| Formula | Space group | System | Method | Remark | Result |
|---|---|---|---|---|---|
| bare W(110) slab | - | reaction Hf(NO3)4 → HfN4O12* (with its ring open) at a full inhibitor layer of acetic acid (bound by AcOH → C2H3O2* + ½ H2; 7.4 per nm²), less one molecule per cell,, supercell area 1.48 nm², p_gas = 10 Pa | transition-state theory on r2SCAN+rVV10 | not checked against measurements; a higher saddle may lie on the way; an unconfirmed saddle; the inhibitors move aside, over an unknown barrier; with estimated vibrations | log10 of the back-reaction rate constant in s⁻¹ at 250 °C 1.7; log10 of the reactive sticking coefficient at 250 °C 0.0 |
| gas-phase dissociation Mo(MeCp)(CO)2⁻ → Mo(CO)2⁻ + MeCp | - | - | ωB97M-V//ωB97X-D3(BJ) | not checked against measurements | dissociation energy at 0 K 4.79 eV |
| PdSi | Pnma | off-center N on Pd's site | DFT-r2SCAN | - | relaxation volume V_rel calculated with a supercell of 192 lattice sites -1.1 Å^3; d_min(defect–Si) 1.73 Å; distance of the N defect atom from the centre of its site 1.33 Å; QTAIM charge of the N defect atom -2.36 e |
| 4-layer stack of BN in Ab Bc Cb Ac stacking | - | site letters run upward through the stack, cations lowercase and anions uppercase | rev-vdW-DF2 with spin-orbit coupling | not checked against measurements | wavefunction weight on layer 1 from the bottom at the conduction band edge E_c 9 %; wavefunction weight on layer 2 from the bottom at the conduction band edge E_c 41 %; wavefunction weight on layer 3 from the bottom at the conduction band edge E_c 41 %; wavefunction weight on layer 4 from the bottom at the conduction band edge E_c 9 % |
| amorphous In-Ga-Zn oxide (In:Ga:Zn = 1:1:2) | - | Zn atom (bonded to 4 O; 3.92 Å from the defect) at interstitial H (charge -1; as a hydroxyl; nearest metals Zn at 2.3 Å, Zn at 2.4 Å, In at 2.5 Å, Zn at 2.8 Å and Zn at 3.1 Å) | LAK on r2SCAN geometries | such values missed their lab check; a learned potential made the glass; metals trap two of the electrons, and in HSE06 such forms are almost never as stable as charge +1; the sign means little, as η is near 1 | ⁶⁷Zn C_Q -17.2 MHz |
| IrAl | Pm-3m, cubic | anti-site disordering, LRO parameter 0.91, ordered = 1, random = 0 | DFT-PBEsol | a cell changed shape, which a film might not allow | root-mean-square displacement of atoms from their ideal lattice positions 0.14 Å; largest principal strain against the perfect crystal at equal volume (in any cell, uncertain by up to 2 points) 3.8 % |
| wurtzite-structure ZnO with 66.7% of its cation sites occupied by Mg | - | (0001) film, ε_xx = ε_yy = -3%, single SQS cell (Mg32Zn16O48), single ferroelectric domain | DFT-r2SCAN | not checked against measurements | piezoelectric tensor element e33 1.10 C/m²; piezoelectric tensor element e31 -0.73 C/m²; piezoelectric tensor element e15 -0.59 C/m²; effective piezoelectric stress coefficient e31,f of a clamped film -1.21 C/m² |
| gaseous Cu(NH2)2 | - | name: diamidocopper | ωB97X-D3(BJ) | - | Cu–N distance (center to ligand) 1.773 Å; N–Cu–N angle 180 degrees |